Calculated properties

ScZrTiFe6 in I-4m2 (u: 6.2, double counting: fixed, bands: r2scan, kelvin: 600) was studied in r²SCAN+DMFT at 600 K with U = 6.2 eV and a fixed double counting, where its magnetic-ion contribution to the states at the poorer edge of the DMFT gap (0 if there is no gap or a wide band sets it) equals 0.00 %. Hf₅B₂ (hafnium boride) in P6̄m2, no. 187 was studied in r2SCAN, where its atomic volume equals 17.1 Å³ per atom.